Simulation summary

At the r²SCAN+rVV10 level, wurtzite GaN alloyed with Ca and Nb at 4.17% and 2.08% of the cation sites, respectively (zero stress, one Ga45Ca2NbN48 special quasirandom structure (SQS)) shows a mean Bader net atomic charge on gallium of 1.66 e, a mean Bader net atomic charge on calcium of 1.44 e, a mean Bader net atomic charge on niobium of 2.38 e and a mean Bader net atomic charge on nitrogen of -1.67 e.
At the DFT (r2SCAN) level, substitutional N on the O site in amorphous Ga-Zn-O (Ga:Zn = 1:5) (fourfold oxygen site, Zn–O bonds of 1.93, 1.95, 1.95 and 2.02 Å before substitution, ε_F at the CBM, ½N2 and ½O2 as references) (remark: a learned potential made the glass; not checked against measurements, and a related check on crystals missed; a single hole may be bound too weakly; one site in one model) shows an E_form, charge state 0 of 4.45 eV.
According to DFT (r2SCAN), an O atom (bonded to 1 In and 2 Ga; to 1 In, 2 Ga and 1 Zn without the defect; 3.18 Å from the defect) at an O vacancy (charge +2; the missing O was bonded to 2 In, 1 Ga and 1 Zn; nearest metals Ga at 2.1 Å, In at 2.4 Å, Zn at 2.6 Å, In at 2.8 Å and Zn at 3.2 Å) in amorphous InGaZnO4 (remark: such values missed their lab check; a learned potential made the glass; includes a lasting rearrangement of the glass) has a ¹⁷O quadrupole coupling C_Q (eQV_zz/h) of 3.97 MHz and an EFG asymmetry parameter η of 0.79.
According to PBE0-D3(BJ)/SMD//B3LYP-D4, the aqueous cleavage of the Si-O bond of Si(OSi(OH)3)2F-OSi(OH)3 (a cluster model of SiO2) by water (helped by H3PO4) (explicit solvation by 3 further H2O, 1 mol dm⁻³ etchant, by an associative mechanism) (remark: this method missed its lab check) has a Gibbs free energy of the reactant complex relative to the separated reactants at 25 °C of -0.5 kJ mol⁻¹, a free-energy difference at 25 °C (first intermediate, an adduct, minus separated reactants) of 51.4 kJ mol⁻¹, a Gibbs free energy of the second intermediate (adduct) relative to the separated reactants at 25 °C of 64.9 kJ mol⁻¹, a free energy of adduct intermediate IM3 with respect to the isolated reactants at 25 °C of 58.8 kJ mol⁻¹, a G_rel of the 4th TS (Si–O bond-breaking step, 25 °C, separated reactants as reference) of 58.6 kJ mol⁻¹ and a G(product complex) − G(separated reactants) at 25 °C of 27.0 kJ mol⁻¹.
At the PBEsol + Boltzmann transport with a constant mean free path level, Cd3In in Pm-3m (r2SCAN structure) (remark: the same calculation in r2SCAN missed its lab check; the lattice has imaginary phonons at 295 K in one or more functionals) shows a Hall carrier density at 295 K from the absolute value of the average Hall coefficient of 24.4 ×10²² cm⁻³ and a ratio of Hall mobility to mean free path (in nm) at 295 K of 0.296 cm2/V·s.
At the LC-ωPBE-D3(BJ)/SMD//B3LYP-D4 level, SiF3–CH3 + H3O⁺(aq) (Si–C acid hydrolysis, low-k OSG cluster model) (explicit solvation by 2 further H2O, 1 mol dm⁻³ etchant, by an associative mechanism) (remark: this method missed its lab check; probably too high, as the hydronium must stay beside the bond) shows an effective activation Gibbs energy at 25 °C (maximum rise above the lowest preceding minimum, reactants included) of 182.4 kJ mol⁻¹ and a log₁₀(k_TST/s⁻¹) per bond (25 °C, [etchant] = 1 M) of -19.2.
At the ωB97M-V//ωB97X-D3(BJ) level, gaseous Cu(thd) (name: (2,2,6,6-tetramethyl-3,5-heptanedionato)copper) shows a contribution of copper 3d atomic orbitals to the molecular orbital that loses an electron on vertical ionization of 50 %, a contribution of oxygen 2p atomic orbitals to the molecular orbital that loses an electron on vertical ionization of 38 %, a contribution of carbon 2p atomic orbitals to the molecular orbital that loses an electron on vertical ionization of 8 % and an rms radius of the hole orbital for vertical ionization of 1.7 Å.
At the RPBE//rev-vdW-DF2 level, Co(CO)2(NO)(ads) → Co(CO)(NO)(ads) + CO(ads) on Co(0001) (remark: this method puts whole depositions too far uphill; a ligand is bound by another atom than usual) shows an energy change of the surface reaction, each species adsorbed on its own of 0.39 eV.
According to HSE06 on r²SCAN geometries, a Ga atom (bonded to 4 O; to 5 O without the defect; 2.16 Å from the defect) at an O vacancy (charge +2; the missing O was bonded to 3 Ga; nearest metals Ga at 2.0 Å, Ga at 2.2 Å, Ga at 2.3 Å, Ga at 3.2 Å and Ga at 3.9 Å) in amorphous oxide of In and Ga in the atomic ratio 1:5 (remark: such values missed their lab check; a learned potential made the glass) has a ⁷¹Ga quadrupole coupling constant (C_Q) of -8.8 MHz.
According to RPBE//rev-vdW-DF2, cyclo[CCHCHCHCH] adsorbed on Al/Sc-terminated Al3Sc(111) precovered with 13.8 Al per nm² (supercell area of 1.16 nm²) (remark: the same calculation in rev-vdW-DF2 missed its lab check on clean surfaces) has a formation energy relative to CH4(g) and H2(g) of 6.96 eV and a change in adsorption energy relative to the clean surface (positive = weaker binding) of 0.51 eV.
According to PBEsol on r²SCAN geometries, F on O's site (2.4 Å into the amorphous SiO2 from the electrode's outer plane; nearest its centre are F at 0.0 Å, Si at 1.6 Å and Ru at 2.4 Å) in a stack of metal-insulator-metal stack (amorphous SiO2, Ru(0001) electrodes, O excess of 1.1 atoms/nm²) (remark: atoms' shifts narrowly missed their lab check; one small model of the interface) has a defect-induced initial-state Si 2p CLS of a single atom at 1.6 Å from the centre of the defect of 0.85 eV, a defect-induced initial-state Ru 3d CLS of a single atom at 2.4 Å from the centre of the defect of -0.35 eV, an initial-state O 1s core-level shift (CLS) in binding energy due to the defect for a single atom at 2.6 Å from its centre (lower in value of 2 inequivalent sites there) of 0.12 eV, an initial-state ΔBE(O 1s) due to the defect (avg. of 2 atoms, higher ΔBE of 2 site types 2.6 Å from defect center) of 0.46 eV, a defect-induced initial-state Ru 3d CLS of a single atom at 3.5 Å from the centre of the defect of -0.06 eV and a mean defect-induced chemical shift of the ruthenium 3d binding energy (initial state, 2 atoms at 3.6 Å from the defect centre) of -0.05 eV.
At the ωB97M-V//ωB97X-D3(BJ) level, the gas-phase dissociative ionization e⁻ + NEtMe2 → (CH3)2NCHCH3⁺ + H + 2 e⁻ (parent molecule: ethyldimethylamine) shows an E_th (thermochemical, 0 K) of 8.94 eV.
According to r²SCAN+rVV10, the reaction SnH3* + H* → SnH2* + H2(g) (elimination from an adsorbed fragment; the group's H leaves with the other site's H) at the two atoms of one dimer (Ge-SnH3 and Ge-H) on otherwise H-covered Si(001)-2×1 (2.36 nm² cell) has a zero-point correction to the activation barrier of -0.07 eV.
According to DFT (r2SCAN), an O atom (neighbours Ga at 1.90 Å (which has 4 O), In at 2.10 Å (5 O), In at 2.22 Å (5 O), In at 2.32 Å (6 O); 2.71 Å from the defect) at an O vacancy holding one H (charge +1; as H on metal; the missing O was bonded to 3 In; nearest metals In at 2.1 Å, In at 2.3 Å, In at 2.4 Å, In at 2.9 Å and Zn at 3.2 Å) in a-In–Ga–Zn–O with cation ratio In:Ga:Zn = 10:1:1 (remark: not checked against measurements; a learned potential made the glass; without the cell's charged background, about 0.2 eV higher per unit of positive charge; with the core hole its sign may differ) has an initial-state chemical shift of the O 1s binding energy from its mean in the defect-free film of 0.85 eV and an initial-state contribution to the O 1s binding energy shift, referenced to the same atom with no defect present of 0.38 eV.
At the r²SCAN molecular dynamics level, the recoil ejection of HfF from the surface of fluorinated monoclinic HfO2(001), with 7.6 bridging F per nm² (kick along the outward normal to the group HfF as a whole with ligands that it shared with its neighbours, which has 4 Hf-O, 1 Hf-F and 1 F-Hf bonds to the surface and whose Hf lies 1.13 Å below the highest atom, 1.06 nm² cell at 0 K, one trajectory after a recoil of 14.26 eV) (remark: may be off, as the trajectory didn't conserve energy well) shows a normal component of the HfF kinetic energy after 184.87 fs of 1.05 eV and a normal component of the HfF kinetic energy after 247.78 fs of 0.56 eV.
At the HISS level, the C interstitial at SiO2/4H-SiC interfaces on the two polar faces (depth 4.2 Å in 4H-SiC, interface 1, (0001) Si-face 4H-SiC against SiO2, 1 C + 2 Si coordinated (charge +2), 1 C + 3 Si coordinated (charge -2)) (remark: one site in one model; shallow levels aren't counted; a lower state of another sort isn't counted; its depth differs with its charge) shows a favored charge state with the Fermi energy at the 4H-SiC VBM of 2 e and a stable charge state at the CBM of 4H-SiC of -1 e.
At the hybrid DFT (HSE06) level, a Mo_{i} center in rhombohedral LN in R3c (remark: a lower state may be missing; less sure for a partly filled d or f shell; a charge may not be stable; the host's gap is unsure; the guest may have taken a host atom's site; this method missed its lab check) shows a charge-state transition level (4+/5+) referenced to the VBM of 2.77 eV and a charge-state transition level (4+/5+) under the CBM of 2.46 eV.
At the ωB97X-D3(BJ) level, gaseous ClF5⁻ (doublet, anion of: chlorine pentafluoride) shows a shortest central atom–ligand distance d(Cl–F) of 1.751 Å, a center-to-ligand d_max(Cl–F) of 2.157 Å, a smallest ∠(F–Cl–F) of 89 degrees and a maximum F-Cl-F angle of 179 degrees.
According to r²SCAN+rVV10, single Ag atom on free-standing ML 1T-PtS2 with a top-bottom S vacancy pair at the shortest possible separation (at the saddle point for penetration through the sheet) has a vertical distance from the sheet midplane of 1.45 Å, a QTAIM charge of Ag of 0.28 e, a m_Hirshfeld(Ag) of 0.00 μ_B, a net spin magnetization of 1 μ_B, a d_min(Ag–Pt) of 2.63 Å and a ΔE_def(sheet) of 2.28 eV.
According to DFT (r2SCAN), an O atom (bonded to 2 In and 1 Zn; 3.77 Å from the defect) at interstitial H (charge -1; as H on metal; nearest metals Zn at 1.7 Å, Ga at 1.8 Å, In at 2.6 Å, Ga at 3.2 Å and Zn at 3.2 Å) in a-In–Ga–Zn–O with cation ratio In:Ga:Zn = 3:1:2 (remark: not checked against measurements; a learned potential made the glass; usually not the lowest form at this charge; without the cell's charged background, about 0.2 eV higher per unit of positive charge; with the core hole its sign may differ) has an initial-state chemical shift of the O 1s binding energy from its mean in the defect-free film of -0.28 eV and an initial-state contribution to the O 1s binding energy shift, referenced to the same atom with no defect present of -0.31 eV.
According to ωB97M-V/C-PCM//B3LYP-D4, aqueous Si-O scission with NH2O⁻ as the etching species (Si(OH)F2-OSiH3 cluster for SiO2) (explicit solvation by 3 further H2O, 1 mol dm⁻³ etchant, by an associative mechanism) (remark: this method missed its lab check) has a G(product complex) − G(separated reactants) at 25 °C of -43.2 kJ mol⁻¹.
At the HSE06+D3(BJ)//r²SCAN+rVV10 level, supported Pt_6 cluster on bare β-phase Si3N4(0001) (most stable cluster geometry obtained, surface reaction not included) (remark: the same calculation in r2SCAN+rVV10 missed its lab check; the surface is metastable, as it has a lower form; the flat form isn't level) shows an energy gain per atom on clustering of isolated adatoms (positive if clustering is favorable) of 0.03 eV, an average energy per atom needed to remove all atoms of the cluster from the surface to vacuum as free atoms of 5.31 eV and a binding energy relative to separate adsorbed clusters of 4 and 2 atoms (positive if bound) of -0.68 eV.
According to scalar-relativistic r²SCAN, a pair of neutral C and Tl atoms in vacuum (lowest-lying state found, unrestricted orbitals) has a net number of unpaired electrons at 0.2 Å of 1, a net number of unpaired electrons at 0.25 Å of 1, a net number of unpaired electrons at 0.3 Å of 1, a net number of unpaired electrons at 0.35 Å of 1, a net number of unpaired electrons at 0.4 Å of 1 and a net number of unpaired electrons at 0.45 Å of 1.
According to HSE06 + Boltzmann transport with a constant mean free path, Y4Rh9Si5 in R-3m (r2SCAN structure) (remark: the same calculation in r2SCAN missed its lab check; so anisotropic that a polycrystal's value can lie far from the mean) has a weak-field ordinary Hall coefficient at 295 K with the magnetic field along the a axis of 3.94 ×10⁻¹⁰ m³/C, a low-field ordinary Hall coefficient R_H at 295 K for B ∥ c of 10.5 ×10⁻¹⁰ m³/C and an orientation-averaged normal Hall coefficient at 295 K (low field, negative for n-type conduction) of 6.12 ×10⁻¹⁰ m³/C.
At the DFT (r2SCAN) level, an O atom (neighbours Zn at 1.91 Å (which has 3 O), Zn at 2.00 Å (5 O), Zn at 2.01 Å (3 O), Zn at 2.14 Å (4 O); 2.72 Å from the defect) at an O vacancy holding two H (charge 0; as two H on metals; the missing O was bonded to 1 In, 1 Ga and 2 Zn; nearest metals Ga at 1.8 Å, Zn at 1.8 Å, Zn at 2.5 Å, In at 2.9 Å and Zn at 3.5 Å) in a-In–Ga–Zn–O with cation ratio In:Ga:Zn = 1:3:6 (remark: not checked against measurements; a learned potential made the glass; includes a lasting rearrangement of the glass; with the core hole its sign may differ) shows an initial-state chemical shift of the O 1s binding energy from its mean in the defect-free film of 0.23 eV and an initial-state contribution to the O 1s binding energy shift, referenced to the same atom with no defect present of 0.91 eV.
According to RPBE ΔSCF on r²SCAN+rVV10 geometries, a C atom (bonded to H, 2 C and Mo, and to Mo of the surface; C-C 1.44 to 1.48 Å, C-Mo 2.40 Å, C-surface Mo 2.55 Å; one of 2 alike) of intact adsorbed Mo(C6H6)2 on uncovered (110) face of molybdenum (at a coverage of 0.89/nm²) (remark: not checked against measurements; partly dissociated, with a bond stretched by over 18%; at best metastable, as a reacted form is lower) has a core-level C 1s binding-energy shift (relative to C bonded to H, 2 C and Mo in gaseous Mo(C6H6)2, after adding the adsorbate-free surface's work function) of -0.98 eV.
According to CCSD(T)//ωB97X-D3(BJ), gaseous NiCl2(OH2) (name: aquadichloronickel) (remark: not checked against measurements; an electronic state is unsure) has a vertical IE of 10.74 eV.
According to transition-state theory on r²SCAN+rVV10, the reaction [CH3S]* + Ru(tmm)(CO)3 → [CH3S]Ru(tmm)(CO)2* + CO (Ru(tmm)(CO)3 = tricarbonyl(trimethylenemethane)ruthenium) at a full inhibitor layer of methanethiol (bound by MeSH → CH3S* + ½ H2; 6.3 per nm²) on clean (0001) facet of Ru (in-plane cell area 1.57 nm², pressure of the gas 10 Pa) (remark: not checked against measurements; an unconfirmed saddle; with estimated vibrations) has an Arrhenius activation energy E_a with the adsorbed state as initial state, T = 250 °C of 1.87 eV, a log10(A / s⁻¹) for the reaction from the adsorbed state at 250 °C of 12.5, a log10 of the rate constant from the adsorbed state in s⁻¹ at 250 °C of -5.5, a common logarithm of the rate coefficient for the reverse process (per second) at 250 °C of 10.2 and a log10 of the reaction probability per impingement at T = 250 °C of -18.8.
At the transition-state theory with Eckart tunneling on PBE0-D3(BJ)//ωB97X-D3(BJ) level, the gas-phase abstraction Cu(iPr-amd) + CH3 → Cu(CH3CH(CH3)NC(CH3)NC(CH3)CH3) + CH4 (iPr-amd: N,N'-diisopropylacetamidinate) (remark: not checked against measurements; overstated, as the saddle lies below the reactants) shows a log₁₀ of the second-order rate constant (cm³ molecule⁻¹ s⁻¹) in the infinite-pressure limit at 100 °C of -9.2, a log₁₀ of the second-order rate constant (cm³ molecule⁻¹ s⁻¹) in the infinite-pressure limit at 200 °C of -9.2, a log₁₀ of the second-order rate constant (cm³ molecule⁻¹ s⁻¹) in the infinite-pressure limit at 300 °C of -9.3 and a log₁₀ of the second-order rate constant (cm³ molecule⁻¹ s⁻¹) in the infinite-pressure limit at 400 °C of -9.6.
According to HSE06 ΔSCF on r²SCAN geometries, the B_{Ga}-F_{N} complex in wurtzite gallium(III) nitride (charge +2, atom: F with 3 Ga at 2.08 to 2.13 Å, part of the defect) (remark: such values missed their lab check, which had only other elements) has a F 1s core-level binding energy shift relative to substitutional F on the N site in charge state +2 of -0.29 eV.
According to rev-vdW-DF2//r²SCAN+rVV10, the reaction Si* + F* + Al(CH3)3(g) → Si(CH3)* + AlF(CH3)2(g) at a top Si atom (originally bonded to 3 O and 1 F) on α-cristobalite SiO2(101) with 4.9 F per nm² (1.63 nm² cell) (remark: not checked against measurements) has a reaction energy ΔE for taking up the ligand of -0.82 eV.
At the r²SCAN on HSE06 geometries level, the Al_{Si}-Fe_{i} complex in c-elemental silicon (charge +1, spin 2, about Cs symmetry, nucleus: Al with 4 Si at 2.37 to 2.51 Å and 1 Fe at 2.45 Å, part of the defect, 2.45 Å from the atom with the most spin) shows a ²⁷Al quadrupolar coupling constant of -14.2 MHz and a spin-up minus spin-down electron count in the atom's Voronoi cell of 0.095 electrons.